Computed values

Q: What does r2SCAN give for KZnAs in P-6m2?
A: The density is 3.76 g/cm³, the energy above competing phases is 9 meV/atom and the cohesive energy is 2.33 eV/atom.

Q: What does r2SCAN+U give for In2Hf3O9 in C2?
A: The density is 9.05 g/cm³ and the energy above competing phases is 92 meV/atom.

In the lab, CsI (Pm-3m) shows a cohesive energy of 124.7 kcal/mol. In the lab, CsI (cubic, Pm-3m) shows a density of 4.51 g/cm³ (298 K).
Task: estimate the PBE result for CsI in P6<sub>3</sub>/mmc (without spin polarization).
Answer: density 2.88 g/cm³ and cohesive energy 2.55 eV/atom

Task: estimate the PBE result for Hf<sub>3</sub>Te<sub>2</sub> in I4/mmm.
Answer: density 10.03 g/cm³, energy above competing phases -25 meV/atom, cohesive energy 5.41 eV/atom and states at Fermi level 0.45 per eV per atom

Task: estimate the r2SCAN+rVV10 result for TlAuCl2 in C2/m.
Answer: density 7.34 g/cm³ and cohesive energy 2.93 eV/atom

Q: What does HSE06 give for PtSi<sub>4</sub>P<sub>2</sub> in C2/m?
A: The density is 5.07 g/cm³.

As measured, BiFeO3 (R3c) has a density of 8.38 g/cm³ (bulk).
Q: What does r2SCAN give for BiFeO<sub>3</sub> in Pna2<sub>1</sub>?
A: The density is 7.71 g/cm³ and the cohesive energy is 4.57 eV/atom.

Task: estimate the r2SCAN+rVV10 result for Cs<sub>4</sub>Sb<sub>2</sub>O<sub>5</sub> in Cm.
Answer: density 4.90 g/cm³, energy above competing phases 3 meV/atom and cohesive energy 3.78 eV/atom